First-principles data

DFT (r2SCAN) run on BaSr₃Zn intermetallic in C2/m finished: Js = 0.039 T, spin polarization at the Fermi level = -20 %
r2SCAN shifted to the HSE06 gap run on Nd₃GaO₆ (neodymium gallium oxide) in Cmc2₁ finished: n(0) = 1.95, high-frequency dielectric constant ε∞ = 3.79, n(589 nm) = 1.98, zero-frequency electronic birefringence Δn(0) = 0.023, double refraction for 589 nm light = 0.025, Abbe's number = 42
DFT (r2SCAN) run on Pd₂AgAu₈ intermetallic in C2/m finished: bulk modulus K = 154 GPa
r2SCAN+rVV10 run on C₁₅H₁₇Cl₂NO in Cc finished: distance to the convex hull = 247 meV per atom, cohesive energy per atom = 4.70 eV/atom, volumetric mass density = 1.49 g/cm³
r2SCAN+U+rVV10 run on MgCoO₂H₂Cl₂ in P3m1 finished: dNN(O–H) = 0.97 Å, dNN(Co–O) = 2.09 Å, dNN(Mg–O) = 2.09 Å, dNN(Co–Cl) = 2.51 Å, dNN(Mg–Cl) = 2.54 Å
DFT (r2SCAN) run on YAuSi₂ (yttrium gold silicide) in P2₁/m finished: average Bader volume of Y = 15.7 Å3, average Bader volume of Au = 24.5 Å3, average Bader volume of Si = 17.7 Å3
r2SCAN+rVV10 run on Ba₂Ag₄GeBi₃ in P4̄m2 finished: Fermi-level density of states = 0.37 per eV per atom
DFT (r2SCAN) run on Y₃Pt₂Au intermetallic in P4/mmm finished: E_f = -1.16 eV/atom
r2SCAN+rVV10 run on C₁₇H₁₆ClN₂O₂P in P1̄ finished: me* (DOS) = 6.1 mₑ, effective density of states at the conduction band edge at 300 K = 3.8e+20 per cm³, splitting between the lowest and second-lowest conduction bands = 0.23 eV, effective hole mass = 4.5 mₑ, valence band DOS mass = 4.5 mₑ, Nv at 300 K = 2.4e+20 per cm³
hybrid DFT (HSE06) run on Ba4CaHf3O12 in Im-3m finished: largest sphere-integrated O moment magnitude = 0.28 μ_B
r2SCAN+U run on CuTi₃Sn₂P₆O₂₄ in P1 finished: mean Bader effective charge QB of Cu = 1.38 e, mean Bader effective charge QB of Ti = 2.50 e, mean Bader effective charge QB of Sn = 1.54 e, mean Bader effective charge QB of P = 3.90 e, mean Bader effective charge QB of O = -1.47 e
hybrid DFT (HSE06) run on CsPuTe₂ (cesium plutonium telluride) in R3̄m finished: calculated bandgap = 1.34 eV
DFT (r2SCAN) run on SrMgAu₂ intermetallic in R3̄m finished: dNN(Mg–Au) = 2.76 Å, dNN(Sr–Au) = 3.25 Å
r2SCAN+U shifted to the HSE06 gap run on BaHoFe₄O₇ (barium holmium iron oxide) in P1 finished: RI at 589 nm (32° from the c axis) = 2.14, 589 nm refractive index along an indicatrix axis inclined at 52° to b = 2.15, index of refraction for a-polarized light (589 nm) = 2.53
r2SCAN shifted to the HSE06 gap run on Sr3UO6 in P21/c finished: RI at 589 nm (19° from the c axis) = 1.92, RI at 589 nm (along b) = 1.93, principal refractive index at 589 nm (16° from a) = 1.94
DFT (r2SCAN) run on ZrTaW intermetallic in Imma finished: bulk modulus K = 189 GPa
DFT (r2SCAN) run on CaSc₅Se₆ (calcium scandium selenide) in C2/m finished: average Bader volume of Ca = 12.7 Å3, average Bader volume of Sc = 11.8 Å3, average Bader volume of Se = 30.3 Å3
DFT (r2SCAN) run on CaGeP₂O₈ in C2/c finished: electron mass parallel to the b-axis = 0.51 mₑ, me* at 31° from the (100) plane normal = 0.88 mₑ, effective mass of electrons at an angle of 31° to the crystallographic c axis = 0.96 mₑ
DFT (r2SCAN) run on Zr₆MoZn intermetallic in I4/mmm finished: ε′(633 nm) = -5.5, imaginary part of the relative permittivity at 633 nm = 23
DFT (r2SCAN) run on IrPdSb (iridium palladium antimonide) in P2₁/m, 193Ir Mössbauer spectroscopy finished: iridium isomer shift referenced to metallic iridium = -1.34 mm/s
hybrid DFT (HSE06) run on InCrB₂O₆ in R3̄ finished: largest sphere-integrated Cr moment magnitude = 2.50 μ_B
DFT (r2SCAN) run on LiNiPaS3 in P21/m finished: E_f = -1.43 eV/atom
r2SCAN+rVV10 run on InBi₂S₄Cl in C2/m finished: G = 28.3 GPa, E = 71.3 GPa, Poisson's coefficient ν = 0.26, volumetric mass density = 6.23 g/cm³, incompressibility K = 43.0 GPa, AU = 1.1
DFT (r2SCAN) run on Ca₅Cu₂In intermetallic in I4/mcm finished: Fermi-level density of states = 0.55 per eV per atom